Simulation summary

UO2(H2AsO4)2·H2O (#15), electrons by r2SCAN + SOC (remark: The electrons are so heavy that they may hop rather than move in bands, which the calculation assumes) => Seebeck coefficient at 600 K (doping 1e+18 per cm³) -807 μV/K, Seebeck coefficient at 600 K (doping 1e+19 per cm³) -608 μV/K, Seebeck coefficient at 600 K (doping 1e+20 per cm³) -409 μV/K, Seebeck coefficient at 600 K (doping 1e+21 per cm³) -205 μV/K
BaMgPF (P4/nmm), holes by HSE06 + SOC => Seebeck coefficient at 600 K (doping 1e+18 per cm³) 723 μV/K, Seebeck coefficient at 600 K (doping 1e+19 per cm³) 525 μV/K, Seebeck coefficient at 600 K (doping 1e+20 per cm³) 328 μV/K, Seebeck coefficient at 600 K (doping 1e+21 per cm³) 146 μV/K
ScGaB2O6 (#148), electrons by r2SCAN + SOC => Seebeck coefficient at 600 K (doping 1e+18 per cm³) -862 μV/K, Seebeck coefficient at 600 K (doping 1e+19 per cm³) -664 μV/K, Seebeck coefficient at 600 K (doping 1e+20 per cm³) -466 μV/K, Seebeck coefficient at 600 K (doping 1e+21 per cm³) -271 μV/K
InNaK2As2 (#72), electrons by r2SCAN + SOC => Seebeck coefficient at 600 K (doping 1e+18 per cm³) -354 μV/K, Seebeck coefficient at 600 K (doping 1e+19 per cm³) -174 μV/K, Seebeck coefficient at 600 K (doping 1e+20 per cm³) -94 μV/K
LiCsBr2 (#129), holes by HSE06 + SOC => Seebeck coefficient at 600 K (doping 1e+18 per cm³) 707 μV/K, Seebeck coefficient at 600 K (doping 1e+19 per cm³) 509 μV/K, Seebeck coefficient at 600 K (doping 1e+20 per cm³) 311 μV/K, Seebeck coefficient at 600 K (doping 1e+21 per cm³) 123 μV/K
ZnHg2Te3 (#9), holes by HSE06 + SOC => Seebeck coefficient at 600 K (doping 1e+18 per cm³) 402 μV/K, Seebeck coefficient at 600 K (doping 1e+19 per cm³) 330 μV/K, Seebeck coefficient at 600 K (doping 1e+20 per cm³) 154 μV/K, Seebeck coefficient at 600 K (doping 1e+21 per cm³) 53 μV/K
BiCa3P (#62), electrons by r2SCAN + SOC => Seebeck coefficient at 600 K (doping 1e+18 per cm³) -571 μV/K, Seebeck coefficient at 600 K (doping 1e+19 per cm³) -375 μV/K, Seebeck coefficient at 600 K (doping 1e+20 per cm³) -195 μV/K, Seebeck coefficient at 600 K (doping 1e+21 per cm³) -77 μV/K
V2Bi4O11 (#8), electrons by r2SCAN + SOC => Seebeck coefficient at 600 K (doping 1e+18 per cm³) -627 μV/K, Seebeck coefficient at 600 K (doping 1e+19 per cm³) -430 μV/K, Seebeck coefficient at 600 K (doping 1e+20 per cm³) -244 μV/K, Seebeck coefficient at 600 K (doping 1e+21 per cm³) -114 μV/K
TbLiO2 (#62), holes by HSE => Seebeck coefficient at 600 K (doping 1e+18 per cm³) 861 μV/K, Seebeck coefficient at 600 K (doping 1e+19 per cm³) 663 μV/K, Seebeck coefficient at 600 K (doping 1e+20 per cm³) 464 μV/K, Seebeck coefficient at 600 K (doping 1e+21 per cm³) 266 μV/K
chalcopyrite AlCuSe2, electrons by HSE06 + SOC => Seebeck coefficient at 600 K (doping 1e+18 per cm³) -352 μV/K, Seebeck coefficient at 600 K (doping 1e+19 per cm³) -169 μV/K, Seebeck coefficient at 600 K (doping 1e+20 per cm³) -56 μV/K
ZrNI (R-3m), holes by HSE06 + SOC => Seebeck coefficient at 600 K (doping 1e+18 per cm³) 526 μV/K, Seebeck coefficient at 600 K (doping 1e+19 per cm³) 329 μV/K, Seebeck coefficient at 600 K (doping 1e+20 per cm³) 150 μV/K, Seebeck coefficient at 600 K (doping 1e+21 per cm³) 43 μV/K
antiperovskite Mg3AsN, holes by r2SCAN + SOC => Seebeck coefficient at 600 K (doping 1e+18 per cm³) 571 μV/K, Seebeck coefficient at 600 K (doping 1e+19 per cm³) 374 μV/K, Seebeck coefficient at 600 K (doping 1e+20 per cm³) 195 μV/K, Seebeck coefficient at 600 K (doping 1e+21 per cm³) 86 μV/K